DFT results

We ran r2SCAN+rVV10 on the band of the O-H stretch of weakly hydrogen-bonded OH bonded to Hf (one mode per cell) at the reacting site after the step O-Hf(C5H5)(NMe2)(OH)* + H2O → O-Hf(C5H5)(OH)2* + HNMe2 (earlier: HfCp(NMe2)3 binds at O-H and loses NMe2 as HNMe2, then H2O replaces the grafted group's NMe2 with OH, releasing HNMe2) on α-cristobalite SiO2(101) with 4.9 single silanols per nm² (1.6 nm² cell) (remark: the product may have lower forms) and found that its average length of the bonds undergoing the stretching vibration is 0.968 Å, its Cartesian interatomic force constant along the bond is 47.1 eV/Å² and its H-bond length d(H···O) is 2.26 Å.